Calculated properties

At the HSE06 level, orthorhombic NbVO4 (Cmmm) (uniaxial strain ε = +1.5% along [001]) shows a largest atomic spin magnetic moment of 1.845 Bohr magnetons.